{"formula": "CaNi3(P2O7)2", "sg": "P21/c", "xc": "r2SCAN+U", "net magnetization [μB/atom]": 0.00}
{"formula": "TiV4Cr", "sg": "#123", "xc": "r2SCAN", "titanium site moment [Bohr magnetons]": 0.09}
{"formula": "GaAlO2", "sg": "#166", "xc": "r2SCAN", "single-crystal elastic constant C11 [GPa]": 359, "single-crystal elastic constant C12 [GPa]": 83.3, "single-crystal elastic constant C13 [GPa]": 51.7, "single-crystal elastic constant C33 [GPa]": 514, "single-crystal elastic constant C44 [GPa]": 102, "single-crystal elastic constant C14 [GPa]": 3.5}
{"formula": "LaPt4Zn", "sg": "#65", "xc": "r2SCAN", "imaginary part of the interband dielectric function at 3 eV": 14, "imaginary part of the interband dielectric function at 5 eV": 6.9}